Task: estimate the PBEsol result for BaCu2AsP (I4mm, tetragonal) (cell parameters taken from BaRh2AsP).
Answer: density of states within about 0.2 eV of the Fermi level 0.507 states/eV per atom, Drude plasma energy (mean over directions) 4.359 eV, Drude plasma energy (in the basal plane) 4.716 eV, Drude plasma energy (along c) 3.540 eV, resistivity times mean free path, ρλ (mean over directions) 14.69 10⁻¹⁶ Ω m² and resistivity times mean free path, ρλ (in the basal plane) 12.46 10⁻¹⁶ Ω m²

Task: estimate the r²SCAN+D3(BJ) result for PtSeTe (C2/m, monoclinic) (+2.25% [010]/[001] shear strain).
Answer: density of states within about 0.2 eV of the Fermi level 0.334 states/eV per atom, energy relative to the unstrained cell 2.017 meV/atom and shear stress 1.247 GPa